[r2SCAN+rVV10] Be1 Te2 Zn1 [R3m, rhombohedral]: E_form = -0.5 eV atom⁻¹
[r2SCAN+rVV10] Cd2 Mg2 Rb1 Sb3 [P-4m2, tetragonal]: electron DOS effective mass = 0.65 m0, CB effective density of states at 300 K = 1.3e+19 per cm³, energy separation to the next conduction band = 0.44 eV, hole effective mass mh* = 0.63 m0, density-of-states mass md* for holes = 1.5 m0, 300 K effective density of valence-band states NV = 4.5e+19 per cm³